Calculations on RbLi₂As (Fm-3m) with DFT (PBEsol) (remark: doubtful: the cell is unstable against strain in DFT) yield an elastic stiffness constant C11 of 70.46 GPa, an elastic stiffness constant C12 of 7.51 GPa and an elastic stiffness constant C44 of -9.88 GPa.
Calculations on Ti₃In (P4/mmm) with DFT (PBEsol) (remark: doubtful: the cell is unstable against strain in DFT) yield an elastic stiffness constant C11 of 96.13 GPa, an elastic stiffness constant C12 of 135.0 GPa, an elastic stiffness constant C13 of 103.3 GPa, an elastic stiffness constant C33 of 125.0 GPa and an elastic stiffness constant C44 of 72.21 GPa.
With SevenNet-0 (machine-learned potential), we obtain for TiVGe (P4/nmm) an elastic stiffness constant C11 of 132.3 GPa, an elastic stiffness constant C12 of 136.8 GPa, an elastic stiffness constant C13 of 112.4 GPa, an elastic stiffness constant C33 of 218.2 GPa and an elastic stiffness constant C44 of 43.34 GPa.
With DFT (PBEsol), we obtain for ZrNb₂Si₂C₅ (P3m1) (remark: doubtful: the cell is unstable against strain in DFT) an elastic stiffness constant C11 of 317.7 GPa, an elastic stiffness constant C12 of 106.5 GPa, an elastic stiffness constant C13 of 125.4 GPa, an elastic stiffness constant C33 of 376.0 GPa and an elastic stiffness constant C44 of -46.54 GPa.
With PET-OMat-S (machine-learned potential), we obtain for Cd₂LaS₃ (P-3m1) (remark: doubtful: it relaxed to a cell whose proportions differ from the given one's by over 8%) an elastic stiffness constant C11 of 54.87 GPa, an elastic stiffness constant C12 of 30.81 GPa, an elastic stiffness constant C13 of 30.77 GPa, an elastic stiffness constant C33 of 56.21 GPa and an elastic stiffness constant C44 of -3.46 GPa.
Calculations on Ba₂Cd₄P₂SbAs (I4mm) with DFT (PBEsol) yield an elastic stiffness constant C11 of 74.44 GPa, an elastic stiffness constant C12 of 25.12 GPa, an elastic stiffness constant C13 of 28.89 GPa, an elastic stiffness constant C33 of 57.82 GPa and an elastic stiffness constant C44 of -3.86 GPa.
With PET-OMat-S (machine-learned potential), we obtain for AgInC₄N₄ (P-43m) an elastic stiffness constant C11 of 32.85 GPa, an elastic stiffness constant C12 of 34.21 GPa and an elastic stiffness constant C44 of 3.43 GPa.
Calculations on InFBrI (R3m) with rVV10 (remark: doubtful: the cell is unstable against strain in DFT) yield an elastic stiffness constant C11 of 37.94 GPa, an elastic stiffness constant C12 of 79.25 GPa, an elastic stiffness constant C13 of 13.95 GPa, an elastic stiffness constant C33 of 34.36 GPa and an elastic stiffness constant C44 of 3.61 GPa.
With MACE-MPA-0 (machine-learned potential), we obtain for RhCu₂Al (I4/mmm) an elastic stiffness constant C11 of 167.9 GPa, an elastic stiffness constant C12 of 193.1 GPa, an elastic stiffness constant C13 of 114.6 GPa, an elastic stiffness constant C33 of 164.6 GPa and an elastic stiffness constant C44 of 64.36 GPa.
With SevenNet-0 (machine-learned potential), we obtain for Ag₃TeO₄F (P-43m) an elastic stiffness constant C11 of 61.69 GPa, an elastic stiffness constant C12 of 62.52 GPa and an elastic stiffness constant C44 of -21.52 GPa.
With MACE-MPA-0 (machine-learned potential), we obtain for Ru₂AlSi₂ (P-3m1) (remark: doubtful: the cell is unstable against strain in DFT) an elastic stiffness constant C11 of 260.2 GPa, an elastic stiffness constant C12 of 108.8 GPa, an elastic stiffness constant C13 of 139.4 GPa, an elastic stiffness constant C33 of 379.1 GPa and an elastic stiffness constant C44 of -24.34 GPa.
With DFT (PBEsol), we obtain for LaSc₂O₄I (P4/mmm) (remark: doubtful: the cell is unstable against strain in DFT) an elastic stiffness constant C11 of 197.6 GPa, an elastic stiffness constant C12 of 70.26 GPa, an elastic stiffness constant C13 of 22.70 GPa, an elastic stiffness constant C33 of 92.11 GPa and an elastic stiffness constant C44 of -7.28 GPa.
With DFT (PBEsol), we obtain for ScNbO4 (I41/a) (remark: doubtful: the cell is unstable against strain in DFT) an elastic stiffness constant C11 of 338.5 GPa, an elastic stiffness constant C12 of 137.2 GPa, an elastic stiffness constant C13 of 70.34 GPa, an elastic stiffness constant C33 of 247.3 GPa and an elastic stiffness constant C44 of 16.73 GPa.
Calculations on Mg₂Ti₂Pd (I4/mmm) with hybrid DFT (HSE06) (remark: doubtful: the k-mesh, or the interpolation on it, may be too coarse) yield an elastic stiffness constant C11 of 99.02 GPa and an elastic stiffness constant C12 of 101.8 GPa.
With PBEsol+D3(BJ), we obtain for NaAlTe₂ (P-4m2) an elastic stiffness constant C11 of 63.15 GPa, an elastic stiffness constant C12 of 9.58 GPa, an elastic stiffness constant C13 of 22.89 GPa, an elastic stiffness constant C33 of 52.46 GPa and an elastic stiffness constant C44 of -2.75 GPa.
Calculations on NiAlO₃ (R-3) with PET-OMat-S (machine-learned potential) yield an elastic stiffness constant C11 of 288.1 GPa, an elastic stiffness constant C12 of 155.8 GPa, an elastic stiffness constant C13 of 105.4 GPa, an elastic stiffness constant C33 of 278.1 GPa and an elastic stiffness constant C44 of 25.16 GPa.
With GFN1-xTB (tight binding), we obtain for Ge3C (P-3m1) an elastic stiffness constant C11 of 78.69 GPa, an elastic stiffness constant C12 of 42.39 GPa, an elastic stiffness constant C13 of 30.24 GPa, an elastic stiffness constant C33 of 162.5 GPa and an elastic stiffness constant C44 of 16.72 GPa.
With MACE-MPA-0 (machine-learned potential), we obtain for Au₂SiSb (R3m) an elastic stiffness constant C11 of 75.75 GPa, an elastic stiffness constant C12 of 74.00 GPa, an elastic stiffness constant C13 of 70.03 GPa, an elastic stiffness constant C33 of 119.2 GPa and an elastic stiffness constant C44 of -3.43 GPa.
With DFT (PBEsol), we obtain for PbZn₂HgS₄ (I-42m) (remark: doubtful: the cell is unstable against strain in DFT) an elastic stiffness constant C11 of 69.84 GPa, an elastic stiffness constant C12 of 51.23 GPa, an elastic stiffness constant C13 of 54.81 GPa, an elastic stiffness constant C33 of 84.31 GPa and an elastic stiffness constant C44 of -6.45 GPa.
Calculations on TiGe3 (I4/mmm) with DFT (LDA) (remark: doubtful: the cell is unstable against strain in DFT) yield an elastic stiffness constant C11 of 125.3 GPa, an elastic stiffness constant C12 of 148.1 GPa, an elastic stiffness constant C13 of 66.61 GPa, an elastic stiffness constant C33 of 136.1 GPa and an elastic stiffness constant C44 of -23.45 GPa.
Calculations on MgCaGe₂P₄ (I-4) with DFT (PBEsol) (remark: doubtful: the cell is unstable against strain in DFT) yield an elastic stiffness constant C11 of 129.7 GPa, an elastic stiffness constant C12 of 52.61 GPa, an elastic stiffness constant C13 of 45.82 GPa, an elastic stiffness constant C33 of 35.49 GPa and an elastic stiffness constant C44 of 26.77 GPa.
Calculations on Ti₃Mo (P4/nmm) with hybrid DFT (HSE06) (remark: doubtful: the cell is unstable against strain in DFT) yield an elastic stiffness constant C11 of 226.1 GPa, an elastic stiffness constant C12 of 75.29 GPa, an elastic stiffness constant C13 of 94.79 GPa, an elastic stiffness constant C33 of 152.0 GPa and an elastic stiffness constant C44 of -138.7 GPa.
Calculations on Au₂TiF₆ (P-31m) with AM05 (remark: doubtful: the cell is unstable against strain in DFT) yield an elastic stiffness constant C11 of 46.99 GPa, an elastic stiffness constant C12 of 47.04 GPa, an elastic stiffness constant C13 of 68.16 GPa, an elastic stiffness constant C33 of 151.6 GPa and an elastic stiffness constant C44 of -17.11 GPa.
Calculations on LaPtSn₃ (I4mm) with PET-OMAD-S (machine-learned potential) yield an elastic stiffness constant C11 of 92.45 GPa, an elastic stiffness constant C12 of 71.42 GPa, an elastic stiffness constant C13 of 63.97 GPa, an elastic stiffness constant C33 of 107.4 GPa and an elastic stiffness constant C44 of -62.55 GPa.
With PET-OMat-S (machine-learned potential), we obtain for HfZrW2V4Ge4 (I4mm) an elastic stiffness constant C11 of 346.7 GPa, an elastic stiffness constant C12 of 39.13 GPa, an elastic stiffness constant C13 of 120.3 GPa, an elastic stiffness constant C33 of 307.5 GPa and an elastic stiffness constant C44 of 73.90 GPa.
With MACE-MPA-0 (machine-learned potential), we obtain for Ga₄SiGe₃O₁₄ (R-3m) an elastic stiffness constant C11 of 232.3 GPa, an elastic stiffness constant C12 of 113.5 GPa, an elastic stiffness constant C13 of 165.0 GPa, an elastic stiffness constant C33 of 379.4 GPa and an elastic stiffness constant C44 of 89.92 GPa.
With PET-OMAD-S (machine-learned potential), we obtain for AgSnSb (F-43m) an elastic stiffness constant C11 of 84.35 GPa, an elastic stiffness constant C12 of 69.78 GPa and an elastic stiffness constant C44 of -4.89 GPa.
Calculations on Ta₂W₂O₁₁ (R-3m) with MACE-MPA-0+D3(BJ) (machine-learned potential) yield an elastic stiffness constant C11 of 132.8 GPa, an elastic stiffness constant C12 of 72.40 GPa, an elastic stiffness constant C13 of 25.64 GPa, an elastic stiffness constant C33 of 32.55 GPa and an elastic stiffness constant C44 of 0.05 GPa.
With SevenNet-0 (machine-learned potential), we obtain for ReInAl₂ (I4/mmm) an elastic stiffness constant C11 of 151.2 GPa, an elastic stiffness constant C12 of 161.5 GPa, an elastic stiffness constant C13 of 110.6 GPa, an elastic stiffness constant C33 of 181.8 GPa and an elastic stiffness constant C44 of 11.18 GPa.
Calculations on Cu₂Co (P-3m1) with SevenNet-l3i5 (machine-learned potential) yield an elastic stiffness constant C11 of 241.7 GPa, an elastic stiffness constant C12 of 123.6 GPa, an elastic stiffness constant C13 of 66.95 GPa, an elastic stiffness constant C33 of 307.9 GPa and an elastic stiffness constant C44 of 20.00 GPa.
With DFT (PBEsol), we obtain for Ta₂ZrSi₃C₆ (P3m1) (remark: doubtful: the cell is unstable against strain in DFT) an elastic stiffness constant C11 of 346.7 GPa, an elastic stiffness constant C12 of 112.7 GPa, an elastic stiffness constant C13 of 120.1 GPa, an elastic stiffness constant C33 of 366.6 GPa and an elastic stiffness constant C44 of -480.4 GPa.
Calculations on HfSnO4 (I41/amd) with DFT (PBEsol) (remark: doubtful: the cell is unstable against strain in DFT) yield an elastic stiffness constant C11 of 307.4 GPa, an elastic stiffness constant C12 of 102.3 GPa, an elastic stiffness constant C13 of 131.1 GPa, an elastic stiffness constant C33 of 422.1 GPa and an elastic stiffness constant C44 of 59.66 GPa.